Calculations on FeCo3Pd (P-1) with MACE-MPA-0 (machine-learned potential) yield an average volume per atom of 12.2 A^3/atom. Calculations on Cd3SnSi2O8 (C2/m) with HSE yield an average volume per atom of 14.1 A^3/atom.